First-principles data

Sn_Zr substitutional defect in amorphous Cu50Zr50, unweighted average over sites by PBEsol on r2SCAN geometries (remark: the same calculation in r2SCAN missed its lab check; a learned potential made the glass; only 1 site gave a value; sites were chosen for an easy hop of the host's atom) → difference in vacancy-mediated diffusion activation energy from Zr self-diffusion, taken as barrier difference less vacancy binding energy 0.25 eV
Si on Zr's site in amorphous ZrB2, mean over sites by RPBE on r2SCAN geometries (remark: not checked against measurements; a learned potential made the glass; some hops differ from the host atom's; only 2 sites gave a value; sites were chosen for an easy hop of the host's atom) → difference in vacancy-mediated diffusion activation energy from Zr self-diffusion, taken as barrier difference less vacancy binding energy -0.77 eV